Calculated properties

* Ba3Bi2MgO9 (P-3m1): r²SCAN + SOC (remark: The undoped crystal's own electrons and holes change the coefficient by 10 μV/K or more up to 10²¹ per cm³ at 300 K, up to 10²¹ at 600 K and up to 10²¹ at 900 K, and the second set's often at heavier doping and lower temperature too. Those values, of which some even have their sign reversed, hang on the overlap, and on giving electrons and holes the same relaxation time. r2SCAN can close a real gap. HSE06 gives these bands a gap of 0.74 eV) ratio of electrical conductivity to relaxation time at 300 K without doping 2.8 ×10¹⁸ per Ω m s, ratio of electrical conductivity to relaxation time at 600 K without doping 5.9 ×10¹⁸ per Ω m s, ratio of electrical conductivity to relaxation time at 900 K without doping 9.5 ×10¹⁸ per Ω m s
* Ag2GeHgSTe3 (#8): r²SCAN + SOC (remark: The undoped crystal's own electrons and holes change the coefficient by 10 μV/K or more up to 10¹⁹ per cm³ at 600 K and up to 10²⁰ at 900 K, and the second set's often at heavier doping and lower temperature too. Those values, of which some even have their sign reversed, hang on the gap, and on giving electrons and holes the same relaxation time. r2SCAN usually makes a gap too narrow. HSE06 gives these bands a gap of 0.62 eV) ratio of electrical conductivity to relaxation time at 300 K without doping 0.0048 ×10¹⁸ per Ω m s, ratio of electrical conductivity to relaxation time at 600 K without doping 0.22 ×10¹⁸ per Ω m s, ratio of electrical conductivity to relaxation time at 900 K without doping 1.2 ×10¹⁸ per Ω m s